Simulation summary

| crystal | space group | case | method | remark | result |
|---|---|---|---|---|---|
| Heusler ZrAu2In | Fm-3m | neutral H interstitial, 32-atom cell, from the pure elements | DFT-HSE06 | doubtful: it includes the strain energy of another functional's geometry | formation energy 1.19 eV |
| Al₆Ni₃Pt | #156 | - | DFT-PBEsol | - | elastic constant C33 299.9 GPa; elastic constant C44 88.04 GPa; Poisson's ratio (Hill average) 0.258; longitudinal speed of sound in a polycrystal 6.434 km/s; transverse speed of sound in a polycrystal 3.676 km/s; elastic Debye temperature 503.1 K |
| NiTi₂As | #11 | - | DFT-PBEsol | - | density of states within about 0.2 eV of the Fermi level 0.835 states/eV per atom; shear modulus (Hill average) 77.41 GPa; Young's modulus (Hill average) 200.2 GPa; Poisson's ratio (Hill average) 0.293; longitudinal speed of sound in a polycrystal 6.345 km/s; transverse speed of sound in a polycrystal 3.435 km/s |
| GaAuTe₂ | #122 | - | DFT-r2SCAN | - | calculated gap between filled and empty levels 0.015 eV |
| TiV2Se6 | - | sheet | HISS | doubtful: this k-mesh is coarse for a metal | work function 6.23 eV |
| AgCs₃F₄ | #71 | (100) surface plane, 8.1 Å slab | HISS | - | electron affinity 0.80 eV |
| Zr₆SiSb₂ | #189 | - | DFT-HSE06 | - | calculated band gap 0.00 eV |
| Rh3Cu | I4/mmm | Ag substituting for Cu, 25% Ag | DFT-r2SCAN | - | lattice constant a 3.788 Å; lattice constant c 15.16 Å; mean distance from the doped site to its 12 nearest neighbours 2.711 Å; change in volume per atom 2.376 % |
| ScHCl | #166 | neutral native Cl interstitial, periodic cell with 24 atoms | HSE06+D3(BJ) | - | density of states within about 0.4 eV of the Fermi level 0.254 states/eV per atom |
| La₄Te₃S | #166 | (11-20) surface plane, 8.7 Å slab | DFT-HSE06 | doubtful: it includes the strain energy of another functional's geometry | surface energy 0.75 J/m² |
| Pd₈Ge | #139 | neutral Pd-site vacancy (next to 1 Ge and 11 Pd), supercell size: 27 atoms, chemical potential limit: Pd-rich | DFT-r2SCAN | - | formation energy 1.27 eV |
| Pb₃Mg₂S₃Se₂ | #166 | (11-20) surface plane, 8.0 Å slab | DFT-PBEsol | - | ionization energy 5.06 eV |
| gadolinium orthovanadate | #88 | (001) surface plane, 8.5 Å slab | DFT-PBEsol | - | ionization energy 7.16 eV |
| Zn₂SrCs₂Se₄ | #12 | (010) surface plane, 6.3 Å slab | WC | - | electron affinity 2.70 eV |
| YMg₂Sr | #123 | (110) surface plane, 13.9 Å slab | DFT-HSE06 | - | work function 3.26 eV |
| VMo₃S₅Se₃ | #156 | neutral S on the Mo site (site 1 of 3), periodic cell with 36 atoms | rVV10 | - | density of states within about 0.4 eV of the Fermi level 0.275 states/eV per atom; spin polarisation near the Fermi level -15.82 %; net spin moment of the cell 2.476 μB; largest spin moment on one atom 0.750 μB |
| rhombohedral BiFeO3 | R3c | Mn substituting for Bi, 1 in 6 | DFT-r2SCAN | - | lattice constant a 5.493 Å; lattice constant c 13.82 Å; mean distance from the doped site to its 6 nearest neighbours 2.110 Å; change in volume per atom -3.313 % |
| BaMgSiS4 | P21/m | - | DFT-r2SCAN | - | calculated widest gap near the Fermi level 2.976 eV; calculated gap between filled and empty levels 2.976 eV |
| silicon(IV) oxide | #72 | Ga at the Si position (site 1 of 2), 1/18 substitution | r2SCAN+rVV10 | - | net spin moment of the cell 1 μB; largest spin moment on one atom 0.152 μB |
| Li2MgSi | F-43m | Pb substituting for Li (next to 4 Li and 4 Si), 1 in 32 | DFT-HSE06 | doubtful | net spin moment of the cell 0.250 μB; largest spin moment on one atom 0.021 μB |
| Ba₄S₃O | #215 | - | AM05 | - | volume 37.5 Å³ per atom |
| GaNi₂Mg | - | (110) film, around 8 angstroms thick, outermost gallium swapped out for tin | DFT-PBEsol | - | density of states within about 0.2 eV of the Fermi level 0.619 states/eV per atom |
| VAl12 | Im-3 | Hg substituting for Al, 1 in 24 | DFT (LDA) | doubtful: it includes the strain energy of another functional's geometry | substitution energy 0.45 eV |
| Cd₆K₃Rb₃As₄P₂ | #12 | - | LAK | doubtful: it includes the strain energy of another functional's geometry | formation energy -0.51 eV per atom |